Pb on Al's site in GaAlSb2 [P-4m2] (an ordered alloy) was studied in r²SCAN+rVV10, where its Bader charge of the Pb atom (defect charge +1) equals 0.24 e and its Bader charge of the Pb atom (defect charge 0) equals 0.29 e.

Within r²SCAN+rVV10, Pb on Cd's site in wurtzite CdSe [P63mc] is found to have a Bader charge of the Pb atom (defect charge +2) of 1.04 e, a Bader charge of the Pb atom (defect charge +1) of 0.97 e and a Bader charge of the Pb atom (defect charge 0) of 0.93 e.